DFT results

formula	method	remark	thermochemical threshold E<sub>th</sub>(0 K) [eV]
electron-induced fragmentation of gas-phase CrO into O⁺, a neutral chromium atom and 2 outgoing electrons	r2SCAN-D4//ωB97X-D3(BJ)	not checked against measurements	18.36